[r²SCAN] La2PdZnAs2O2 (space group P-4m2), +1.6% uniaxial strain along [100] (remark: without LO-TO splitting): ω_max(Γ) = 411 cm-1
[r²SCAN] BaSeCl (space group Immm, #71) (remark: without LO-TO splitting): ω_max(Γ) = 270 cm-1
[GGA-PBEsol] BiMg2K3O6 (space group C2/m, #12) (remark: without LO-TO splitting): ω_max(Γ) = 529 cm-1
[LDA] sodium tetraiodoaluminate (NaAlI4) (space group I-4, #82) (remark: without LO-TO splitting): ω_max(Γ) = 342 cm-1
[GGA-PBEsol] GaAlSc6Si4 (space group C2/m, #12), (001) biaxial strain, ε∥ = +1.6%, ε⊥ = 0 (remark: without LO-TO splitting): ω_max(Γ) = 381 cm-1
[r²SCAN] ordered In0.75Al0.25P (space group Pmm2, #25) (remark: without LO-TO splitting): ω_max(Γ) = 415 cm-1
[vdW-DF-cx] nickel dioxide (NiO2) (space group P6_3mc, #186) (remark: doubtful: it relaxed to a cell whose proportions differ from the given one's by over 8%; without LO-TO splitting): ω_max(Γ) = 659 cm-1
[GGA-PBEsol] Ga4N3As (space group P3m1, #156), under uniaxial strain of -3% in the [1-100] direction (remark: without LO-TO splitting): ω_max(Γ) = 630 cm-1